DFT results

- gas-phase abstraction TiCpCl3 + SiH3 → TiCpCl2 + SiH3Cl: ωB97X-D3(BJ) Hirshfeld partial charge on the Ti atom of the first product 0.36 e, Si–Cl internuclear separation for the new bond in the second-listed product 2.05 angstrom, Mayer bond order of the new Si-Cl bond in the second product 1.13, Hirshfeld charge at the Si center of the second product 0.34 e